r²SCAN+rVV10 with HSE06 band edges gives Pnma TiSi(001) on Pm-3m RbAu(110) (remark: this method failed a lab check: a barrier's change between two metals on one substrate) an electron injection barrier of -0.29 eV and a hole injection barrier of 0.47 eV.
HSE06 predicts that Ge in place of Si at the interface of CoSi2(110) on Si(110) (1.59×10¹⁴ per cm²) (remark: the contact is strongly strained; an idealized interface; the same calculation in r2SCAN failed its lab check) has an impurity energy at the interface relative to the Si interior of -0.01 eV, a segregation energy from bulk CoSi$_{2}$ of -0.61 eV and a site energy inside CoSi$_{2}$ with respect to that inside Si of 0.60 eV.